Calculated properties

Compound; Space group; System; Theory; Remark; Average phonon-defect scattering rate at 0.5 THz [ns⁻¹]; Average phonon-defect scattering rate at 1 THz [ns⁻¹]; Average phonon-defect scattering rate at 1.5 THz [ns⁻¹]
rhombohedral IGZO; R3m, No. 160; oxygen monovacancy (V_O), ordered structure, O site coordinated by 1 Zn and 3 In, neutral charge state, defect concentration 1×10²⁰ cm⁻³; PBEsol (partly with r2SCAN force constants) + T-matrix and Boltzmann transport; "the same calculation in r2SCAN missed its lab check; the real, disordered material conducts heat much less well; a lower structure may have been missed; this charge state may not be the stable one"; 0.14; 4.6; 190